Calculations on a vacancy on the C site near the SiO2-on-4H-SiC(11-20) interface (in 4H-SiC, 2.3 Å from interface 1, site coordinated by 4 Si) with r²SCAN (remark: one site in one model; the carrier is trapped on other atoms nearby; involves a charge that breaks a bond of the interface's own; the same calculation in HSE06 missed its lab check) yield a thermodynamic charge-state transition energy (+1/0) measured from the valence band top of 4H-SiC of 0.95 eV and a thermodynamic charge-state transition energy (0/-1) measured from the valence band top of 4H-SiC of 1.93 eV.